Calculated properties

Within PET-OMat-S (machine-learned potential), TaTi2MoP4 in Pmm2 is found to have a lowest zone-centre optic mode frequency (negative when imaginary) of 81.20 cm⁻¹.